Computed values

| crystal | symmetry | system | functional | remark | result | experiment |
|---|---|---|---|---|---|---|
| CaYAgAl | F-43m, cubic | neutral point defect V_Ag, 32-atom cell, from the pure elements | hybrid DFT (HSE06) | doubtful: it includes the strain energy of another functional's geometry | formation energy E_f 1.13 eV | - |
| theta-TaN | P-6m2 | H substituting for N, 1 in 18 | DFT (r2SCAN) | - | unit-cell edge length a 2.939 Å; cell length c 2.884 Å; average nearest-neighbor distance at the 6-coordinate dopant site 2.238 Å; ΔV/V (per-atom volumes) 0.179 % | - |
| SrRhAuGa2 | P4/nmm | neutral Ga-on-Sr antisite, 30-atom cell, from the pure elements | r2SCAN+SOC | doubtful: it includes the strain energy of another functional's geometry | formation energy E_f 2.79 eV | - |
| Nb2FeB2 | P4/mbm, tetragonal | neutral point defect V_Nb, 30-atom cell, from the pure elements | PET-OMat-S (machine-learned potential) | - | formation energy E_f 4.29 eV | - |
| Ni2Ge | P-62m, hexagonal | point defect Zn_Ge (site 1 of 2), 1 in 9 | SCAN+rVV10 | - | DOS within ~0.4 eV of EF 0.646 states/eV per atom | - |
| Cu2ZnGeTe4 | I-4, tetragonal | point defect Ir_Cu (site 2 of 2), 1 in 8 | hybrid DFT (HSE06) | - | calculated energy of the lowest unoccupied state relative to the highest occupied state 0.000 eV | - |
| KTaS5 | P21/c, monoclinic | neutral point defect V_S (site 5 of 10), 56-atom cell, from the pure elements | TM | doubtful: it includes the strain energy of another functional's geometry | formation energy E_f 0.83 eV | - |
| ordered Ga7.5Al4.5Se6S5P | Cm, monoclinic | far pair | DFT (LDA) | doubtful: it includes the strain energy of another functional's geometry | pair interaction energy E_int (negative values indicate attraction) -0.254 eV | - |
| YSc5InN7 | R3m, rhombohedral | point defect Pb_Sc (site 2 of 5), 1 in 15 | hybrid DFT (HSE06) | doubtful: it includes the strain energy of another functional's geometry | substitutional energy 7.74 eV | - |
| Ba3Cu2Si4(001) slab | C2/m, monoclinic | 8.7 Å film | hybrid DFT (HSE06) | - | calculated E_gap 0.00 eV | - |
| ordered Ta0.2Nb0.8Mo | P4/mmm, tetragonal | - | hybrid DFT (HSE06) | doubtful: it includes the strain energy of another functional's geometry | ΔEf -0.15 eV per atom | - |
| Ag4Al3(110) slab | C2/m, monoclinic | 8.3 Å film | hybrid DFT (HSE06) | doubtful | DOS within ~0.2 eV of EF 0.221 states/eV per atom | - |
| Hg4Zn3Te7 | Cm | - | hybrid DFT (HSE06) | - | calculated largest energy gap near the Fermi level 0.509 eV; calculated energy of the lowest unoccupied state relative to the highest occupied state 0.509 eV | - |
| Ta5MoMn2Ga4C4 | Cm, monoclinic | close pair | hybrid DFT (HSE06) | - | DOS within ~0.4 eV of EF 0.294 states/eV per atom; spin polarisation near the Fermi level -17.94 %; M_tot per cell 11.48 μB; largest on-site spin moment 2.973 μB | - |
| Sr3LaTa2Fe2O12 | P1, triclinic | - | SOGGA | - | DOS within ~0.4 eV of EF 0.277 states/eV per atom; spin polarisation near the Fermi level -99.21 %; largest on-site spin moment 3.807 μB | - |
| Zr2Si(100) slab | I4/mmm, tetragonal | 7.7 Å film | r2SCAN+rVV10 | - | calculated E_gap 0.00 eV | bulk Zr2Si (tetragonal, I4/mcm): band gap = 0 eV (metallic, no gap) |
| BaScP(101) slab | P4/nmm, tetragonal | 7.8 Å film | DFT (r2SCAN) | - | electron work function 2.32 eV | - |
| GaAl2AsSb2(100) slab | I-4m2, tetragonal | 4.2 Å film | DFT (r2SCAN) | - | E_vac − E_CBM 3.64 eV | - |
| ordered YCuGe0.5Sn0.5 | P3m1, trigonal | - | DFT-PBEsol | doubtful | DOS within ~0.4 eV of EF 0.208 states/eV per atom | - |
| HfPt2(110) slab | I4/mmm, tetragonal | 12.1 Å film | hybrid DFT (HSE06) | - | DOS within ~0.2 eV of EF 0.249 states/eV per atom | - |
| HfVGe(100) slab | P4/nmm, tetragonal | 11.0 Å film | DFT (r2SCAN) | - | DOS within ~0.2 eV of EF 0.665 states/eV per atom | - |
| ZrTiSe3Te | Pm | neutral Te-on-Ti antisite (next to 6 Se), 24-atom cell | r2SCAN+D3(BJ) | - | DOS within ~0.4 eV of EF 0.246 states/eV per atom | - |
| Cu2ZnSiTe2Se2 | P1, triclinic | - | hybrid DFT (HSE06) | - | volume per atom 24.0 A^3/atom | - |
| Ti5Pd3 | P4/mmm, tetragonal | - | hybrid DFT (HSE06) | doubtful: it includes the strain energy of another functional's geometry | ΔEf -0.52 eV per atom | - |
| ZrW2MoS8 | Cm, monoclinic | neutral point defect V_S (site 4 of 4), 24-atom cell | r2SCAN+SOC | doubtful: the average over energy may be far from the value at the Fermi level itself, and can even change the other way | DOS within ~0.4 eV of EF 0.251 states/eV per atom | - |
| MgNi2In4 | R-3m | (10-11) surface, 3.7 Å film | DFT-PBEsol | - | surface energy σ 0.89 J/m² | - |
| ZrTiSb2 | P21 | - | DFT (LDA) | - | calculated E_gap 0.00 eV | - |
| AuGaS2 | R-3m | (11-20) surface, 7.2 Å film | optPBE-vdW | doubtful: it includes the strain energy of another functional's geometry | surface energy σ 0.23 J/m² | - |
| Al2In4N5As | Cm, monoclinic | - | DFT (r2SCAN) | doubtful | harmonic average of the effective mass of holes over crystal directions 0.605 m_e | - |
| Nb2V3Mo2(10-11) slab | R-3m, rhombohedral | 7.5 Å film | DFT (r2SCAN) | - | DOS within ~0.2 eV of EF 1.002 states/eV per atom | - |
| Sr2H2BrI | P4mm, tetragonal | neutral point defect Br_i, 24-atom cell | DFT (r2SCAN) | - | M_tot per cell 1 μB; largest on-site spin moment 0.059 μB | - |
| Cd3Zn4Te7 | R3m | Ag substituting for Cd (site 2 of 3), 1 in 9 | r2SCAN+D3(BJ) | doubtful: the moment doesn't fit the electron count, so bands are partly filled on this k-mesh | M_tot per cell 0.556 μB; largest on-site spin moment 0.066 μB | - |